Computed values

NiSnOF5 in C2/m; r2SCAN meta-GGA; net moment 0.38 μB per atom
RuNiPt2 in P4/mmm; RPBE; net moment 0.18 μB per atom
P2V2O7 in P21/c; PBE+U; net moment 0.00 μB per atom
MnSiSb₂ in P3m1, #156; DFT-LDA; net moment 0.79 μB per atom
Ni9Al2Ge in P4/mmm, +2.25% biaxial strain in the (100) plane; DFT (PBEsol) (remark: doubtful); net moment 0.11 μB per atom
TiNiSn (titanium nickel tin) in F4̄3m, #216, using the HfNiSn cell parameters; WC; net moment 0.00 μB per atom
Ba₂Fe₂OS₂F₂ in I4/mmm, #139; DFT (PBEsol); net moment 0.87 μB per atom
LiTiCo₆C₂ in P4/mmm, #123; DFT (PBE); net moment 0.12 μB per atom
Pb₂FeNbO₆ in P4/mmm, #123, uniaxially strained by -0.8% along [001]; DFT-LDA; net moment 0.31 μB per atom
CuMnO₂ in P4/mmm, #123, pressurized to 6 GPa; PW91; net moment 0.00 μB per atom
Lu2CrN2O2 in P-6m2, at 3 GPa; DFT (PBEsol); net moment 0.20 μB per atom
FePd₂Pt in Fmmm, #69, ferromagnetic (100) planes stacked antiferromagnetically; BLYP; net moment 0.00 μB per atom
BaMnSbBi in I4/mmm, #139; HSE06 hybrid DFT; net moment 0.00 μB per atom
Ru₆Rh₇Co in P3m1, #156, under biaxial strain of +2% in the (0001) plane; DFT (PBE); net moment 0.12 μB per atom
CuFeCoAu in Pmm2, #25, under biaxial strain of -0.8% in the (001) plane; DFT (PBE); net moment 1.15 μB per atom
NaCr3Ni2O8 in Cm; r2SCAN meta-GGA; net moment 0.50 μB per atom